DFT results

Compound  Symmetry  System  Method  Result
monoclinic Ge2HfN8Si3  Cm  uniaxial strain ∥ [001]: +0.8%  GGA-PBEsol  E_strained − E_unstrained 0.714 meV per atom; stress along the uniaxial loading direction (positive for tension) 3.110 GPa
rhombohedral LiS2Sc  R-3m  under biaxial strain of -1% in the (0001) plane  GGA-PBEsol  E_strained − E_unstrained 1.772 meV per atom; average in-plane normal stress (+ tensile, − compressive) -1.609 GPa
monoclinic Al2GaInO6  Cm  under biaxial strain of -0.5% in the (001) plane  MACE-MPA-0 (machine-learned potential)  E_strained − E_unstrained 0.396 meV per atom; average in-plane normal stress (+ tensile, − compressive) -1.146 GPa
tetragonal CoFe2Ni  P4/mmm  uniaxial strain ∥ [100]: -2.25%  PET-OMat-S (machine-learned potential)  E_strained − E_unstrained 1.465 meV per atom; stress along the uniaxial loading direction (positive for tension) -1.465 GPa